Formula	Space group	Case	Functional	Remark	PAW-sphere p spin population of the atom [electrons]
polar orthorhombic HfO2	Pca2_1, No. 29	complex formed by a Ti substitutional on Hf and a Mg substitutional on Hf, charge -1, spin 1/2, about C1 symmetry, nucleus: O with 2 Hf at 2.00 to 2.08 Å and 1 Mg at 2.14 Å, 2.66 Å from the atom with the most spin	HSE06	this charge is never the stable one; the electron may be partly the host's own	0.035
wurtzite AlN	P63mc	Li on Al's site next to O on N's site, charge +1, spin 1, about Cs symmetry, nucleus: N with 3 Al at 1.86 Å and 1 Li at 1.98 Å, 3.28 Å from the atom with the most spin	HSE06	-	0.097